Computed values

| Formula | Space group | Method | Result | experiment |
|---|---|---|---|---|
| InPS4 | P-1 | r2SCAN+rVV10 shifted to the HSE06 gap | refractive index at long wavelengths 2.39; electronic permittivity 5.71; refractive index at 589 nm 2.52; birefringence at long wavelengths 0.310; birefringence at 589 nm 0.372; Abbe number 13 | InPS4 (I-4): refractive index 2.475 (at 546 nm, along c) |
| CeAc2NiO6 | C2/m | r2SCAN+U shifted to the HSE06 gap | refractive index at long wavelengths 2.10; electronic permittivity 4.40; refractive index at 589 nm 2.15; birefringence at long wavelengths 0.051; birefringence at 589 nm 0.055; Abbe number 30 | - |
| BaLaAs2Se6 | P2_1/c | r2SCAN+rVV10 shifted to the HSE06 gap | refractive index at long wavelengths 2.97; electronic permittivity 8.79; refractive index at 589 nm 3.55; birefringence at long wavelengths 0.319; birefringence at 589 nm 0.674; onset of direct absorption at 1 per μm 2.14 eV | - |
| MnTiMoO6 | P4_2nm | r2SCAN+U shifted to the HSE06 gap | refractive index at long wavelengths 2.91; electronic permittivity 8.48; refractive index at 589 nm 2.77; birefringence at long wavelengths 0.016; birefringence at 589 nm 0.951; onset of direct absorption at 1 per μm 1.53 eV | - |
| SrYCuTe2S | Cmcm | r2SCAN+rVV10 shifted to the HSE06 gap | refractive index at long wavelengths 2.80; electronic permittivity 7.85; refractive index at 589 nm 3.21; birefringence at long wavelengths 0.078; birefringence at 589 nm 0.246; onset of direct absorption at 1 per μm 1.79 eV | - |
| C12H21NO4 | P1 | r2SCAN+rVV10 shifted to the HSE06 gap | refractive index at long wavelengths 1.57; electronic permittivity 2.45; refractive index at 589 nm 1.58; birefringence at long wavelengths 0.020; birefringence at 589 nm 0.021; Abbe number 65 | - |
| K2MnCl4F2 | C2/m | r2SCAN+U shifted to the HSE06 gap | refractive index at long wavelengths 1.83; electronic permittivity 3.34; refractive index at 589 nm 1.97; birefringence at long wavelengths 0.272; birefringence at 589 nm 0.435; onset of direct absorption at 1 per μm 2.44 eV | - |
| AuIn2PuO8 | C2/m | r2SCAN shifted to the HSE06 gap | refractive index at long wavelengths 2.34; electronic permittivity 5.46; refractive index at 589 nm 2.53; birefringence at long wavelengths 0.321; birefringence at 589 nm 0.422; onset of direct absorption at 1 per μm 2.41 eV | - |
| Cs3BaCd2Cl9 | P-3m1 | r2SCAN+rVV10 shifted to the HSE06 gap | refractive index at long wavelengths 1.71; electronic permittivity 2.93; refractive index at 589 nm 1.74; birefringence at long wavelengths 0.005; birefringence at 589 nm 0.006; Abbe number 38 | - |
| C8H3ClO3 | P-1 | r2SCAN+rVV10 shifted to the HSE06 gap | refractive index at long wavelengths 1.82; electronic permittivity 3.33; refractive index at 589 nm 1.89; birefringence at long wavelengths 0.380; birefringence at 589 nm 0.439; Abbe number 15 | - |
| CsTlCeF6 | P312 | r2SCAN shifted to the HSE06 gap | refractive index at long wavelengths 1.53; electronic permittivity 2.35; refractive index at 589 nm 1.56; birefringence at long wavelengths 0.044; birefringence at 589 nm 0.051; Abbe number 32 | - |
| ScAsTe | Pnma | r2SCAN shifted to the HSE06 gap | refractive index at long wavelengths 4.84; electronic permittivity 23.4; refractive index at 589 nm 4.71; birefringence at long wavelengths 0.813; birefringence at 589 nm 0.610; onset of direct absorption at 1 per μm 0.61 eV | - |